At the r2SCAN on r2SCAN+rVV10 geometries level, an O atom (in C3H7O2V; bonded to C and V; accepting an H bond from O) of the adsorbed product of the step O-H* + O-VO(OiPr)2* → (O)2VO(OiPr)* + iPrOH (earlier: VO(OiPr)3 binds at O-H and loses OiPr as iPrOH) on amorphous SiO2 bearing 4.1 OH groups per square nanometer (coverage 0.69 per nm²) (remark: one small patch, and a learned potential made the glass; the surface is metastable, as it has a lower form; the product may have lower forms) shows a Bader charge of O (ground state) of -1.04 e, a Bader charge of O (with the core hole, counting its charge) of -0.66 e and an adsorbate's gain of Bader electrons with the core hole (which overstates the charge transfer) of 0.31.